{"formula": "orthorhombic ordered Cd₀.₅Zn₀.₅Se₀.₅Te₀.₅", "sg": "I2₁2₁2₁", "case": "under 8 GPa", "xc": "DFT (PBEsol)", "lowest Γ-point phonon frequency excluding acoustic modes (imaginary reported as negative) [1/cm]": 14.18}
{"formula": "NbMo2W", "sg": "Ama2", "xc": "WC", "electronic DOS in a window of about ±0.4 eV centered on the Fermi energy [states/eV per atom]": 0.756}
{"formula": "trigonal ordered Ge₀.₅Sn₀.₅VC", "sg": "P3m1", "case": "fixed GeSi₂C₂Sn cell", "xc": "DFT-LDA", "electronic DOS in a window of about ±0.2 eV centered on the Fermi energy [states/eV per atom]": 0.761}
{"formula": "Ga4S4TeSe", "sg": "Imm2", "xc": "DFT-LDA", "bulk modulus B0 [GPa]": 30}
{"formula": "orthorhombic Ru₂V", "sg": "Immm", "case": "+1.6% biaxial strain in (100), no Poisson relaxation", "xc": "MACE-MPA-0 (machine-learned potential)", "energy relative to the unstrained structure [meV/atom]": 13.05, "mean biaxial stress (tension positive) [GPa]": 8.912}
{"formula": "InGa6P7", "sg": "R3m", "case": "at 2 GPa", "xc": "HSE06 hybrid DFT", "computed energy gap [eV]": 1.91}
{"formula": "Ag2CdGeS2Te2", "sg": "Fmm2", "xc": "DFT (PBEsol)", "volume [Å3/atom]": 26.4}
{"formula": "rhombohedral AgB", "sg": "R3̄m", "xc": "r2SCAN meta-GGA", "density [g/cm^3]": 7.993, "mean nearest-neighbor separation [Å]": 2.197, "cell length a [Å]": 2.993, "unit-cell parameter c [Å]": 19.06, "Ag-site bond length averaged over the 6 nearest neighbours [Å]": 2.668}